Simulation summary

With DFT (r2SCAN), we obtain for CsK2CdF5 in Immm a cell parameter a of 4.366 angstrom, a cell parameter along the b axis of 6.417 angstrom and a lattice parameter c of 12.49 angstrom. With MS-PBEl, we obtain for CoPt in I41/amd a net magnetization of 1.14 μB per atom. Measurements on CoPt (L1_0, P4/mmm) find a saturation moment per atom of 0.95 μB (sample only partially ordered, neutron diffraction). With PET-OMat-S (machine-learned potential), we obtain for LaRhGe in C2/m a lowest Γ-point phonon frequency excluding acoustic modes (imaginary reported as negative) of 65.27 cm^-1. With r2SCAN+SOC, we obtain for the (001) surface of SrAu3Sn3 in Pmmn (9.5 Å film) (remark: doubtful: it includes the strain energy of another functional's geometry) a surface formation energy of 0.48 J m⁻². With DFT (LDA), we obtain for MnFeSnF6 in C2 (remark: doubtful: it includes the strain energy of another functional's geometry) an E<sub>mix</sub> (ref. Mn<sub>2</sub>SnF<sub>6</sub> and Fe<sub>2</sub>SnF<sub>6</sub>, both P-31m) of 37.71 meV atom⁻¹. Calculations on Pt substituting for Pb in β-PbO2 in P42/mnm (1 in 8) with DFT (r2SCAN) yield a theoretical HOMO-LUMO gap of 0.000 eV. Calculations on Ta<sub>4</sub>InSe<sub>4</sub>S<sub>4</sub> in F-43m with PET-MAD-S 1.6 (machine-learned potential) yield an average volume per atom of 22.4 A^3/atom. With DFT (r2SCAN), we obtain for Zn substituting for Ga (site 2 of 3) in La2IrPt3Ga4 in C222 (1 in 12) an electronic density of states near the Fermi level (within about 0.4 eV) of 0.536 states/eV per atom. Calculations on the neutral C vacancy (next to 2 C) in C<sub>3</sub>Se<sub>2</sub>Cl<sub>4</sub> in P2<sub>1</sub>/m (36 atoms per supercell, pure elements as reference) with rVV10 yield a defect formation energy of 2.01 eV. Calculations on the (10-10) surface of CsKNa2Te2 in P-3m1 (13.9 Å film) with AM05 yield a conduction band minimum below the vacuum level of 2.16 eV. Calculations on the neutral La self-interstitial in La<sub>6</sub>IrP<sub>2</sub>Se<sub>3</sub> in P-1 (supercell size: 36 atoms) with r2SCAN+SOC yield an electronic density of states near the Fermi level (within about 0.4 eV) of 0.498 states/eV per atom. With r2SCAN+rVV10, we obtain for an ultrathin sheet of MnS<sub>2</sub> in P6<sub>3</sub>mc (1-layer) a formation energy per atom of -0.80 eV/atom. With DFT (PBEsol), we obtain for a neutral Cu interstitial in Rb2PdN2O4Cl2 in Cmce (44-atom cell) (remark: doubtful: the cell isn't fully relaxed) a net spin magnetisation per cell of 1 μ_B and a maximum local spin moment of 0.203 μ_B. With revTPSS, we obtain for Bi on the Cu site (site 1 of 3) in Cu<sub>2</sub>C<sub>3</sub>S<sub>3</sub> in P-1 (Bi doping level: 25%) an electronic density of states near the Fermi level (within about 0.4 eV) of 0.245 states/eV per atom. Calculations on La<sub>2</sub>NSeF in C2/m with PET-MAD-S 1.6 (machine-learned potential) yield an average volume per atom of 22.2 A^3/atom. Calculations on CrB-type MnB with hybrid DFT (HSE06) yield an electronic density of states near the Fermi level (within about 0.2 eV) of 0.254 states/eV per atom, a spin polarisation near the Fermi level of -11.67 % and a maximum local spin moment of 2.879 μ_B. With optB88-vdW, we obtain for ordered Hf<sub>0.5</sub>Ti<sub>0.5</sub>Ge<sub>2</sub> in C2/m an electronic density of states near the Fermi level (within about 0.2 eV) of 0.560 states/eV per atom. With DFT (r2SCAN), we obtain for Bi substituting for Ti in Ti6N2O in P-31m (16.7% Bi) an electronic density of states near the Fermi level (within about 0.4 eV) of 0.465 states/eV per atom. Calculations on HfNb<sub>2</sub>Te<sub>6</sub> in C2/m with r2SCAN+D3(BJ) yield a cell parameter a of 14.89 angstrom, a cell parameter along the b axis of 3.702 angstrom, a lattice parameter c of 9.478 angstrom, a density of 7.581 g/cc, an average distance from each atom to its closest neighbor of 2.767 angstrom and a conventional unit cell angle β of 108.7 deg. Calculations on Zn on the Al site (next to 12 Al) in AuAl<sub>7</sub> in Fm-3m (1 in every 56 substituted) with DFT (r2SCAN) yield a cell parameter a of 7.981 angstrom, an average nearest-neighbor distance at the 12-coordinate dopant site of 2.813 angstrom and a ΔV/V (per-atom volumes) of -0.005 %. With DFT (r2SCAN), we obtain for LaCu<sub>2</sub>InO<sub>4</sub> in P-3m1 a formation energy per atom of -1.81 eV/atom. With DFT (PBEsol), we obtain for Zn substituting for Al in Fe4AlSi3 in P4/mmm (1 in 4) an electronic density of states near the Fermi level (within about 0.4 eV) of 0.593 states/eV per atom. With MEAM (force field), we obtain for a (010)-oriented surface of MnFe<sub>3</sub>Co<sub>2</sub> in Cmmm (d<sub>slab</sub> = 6.0 Å) a surface formation energy of 2.24 J m⁻². With PET-OMat-S (machine-learned potential), we obtain for the neutral N interstitial in ordered Zr<sub>0.5</sub>Ti<sub>0.5</sub>VSi<sub>4</sub> in P1 (36 atoms per supercell, pure elements as reference) a defect formation energy of 0.56 eV. With AM05, we obtain for MnRuRhGe in F-43m a net magnetization of 1.01 μB per atom. With v2-sregTM, we obtain for a neutral Si-on-Au antisite (5-fold site) in YAu2Al4Si in P4/nmm (32-atom cell) an electronic density of states near the Fermi level (within about 0.4 eV) of 0.303 states/eV per atom. Calculations on an ultrathin sheet of LaH<sub>2</sub>I in R-3m (1-layer) with MGGAC yield a direction-averaged hole mass m<sub>h</sub> (harmonic mean) of 2.190 mₑ. Calculations on a (110)-oriented surface of NiCu<sub>2</sub>Zn<sub>3</sub> in P4/mmm (d<sub>slab</sub> = 7.6 Å) with DFT (r2SCAN) yield a surface formation energy of 1.56 J m⁻². With DFT (r2SCAN), we obtain for a (001)-oriented surface of Ag<sub>8</sub>Zn<sub>2</sub>Ga in C2/m (d<sub>slab</sub> = 12.2 Å) an electronic density of states near the Fermi level (within about 0.2 eV) of 0.343 states/eV per atom. With rMS-RPBEl, we obtain for the (101) surface of BaNiSi in P4/nmm (11.1 Å film) (remark: doubtful: it includes the strain energy of another functional's geometry) a surface formation energy of 0.63 J m⁻². With DFT (r2SCAN), we obtain for a (010)-oriented surface of Ag<sub>2</sub>NiGaF<sub>8</sub> in Cmmm (d<sub>slab</sub> = 3.7 Å) an electronic density of states near the Fermi level (within about 0.2 eV) of 0.303 states/eV per atom and a maximum local spin moment of 1.496 μ_B. Calculations on Bi on the Sb site in RhZnSb in F-43m (1 in every 8 substituted) with rev-vdW-DF2 yield an electronic density of states near the Fermi level (within about 0.4 eV) of 0.556 states/eV per atom.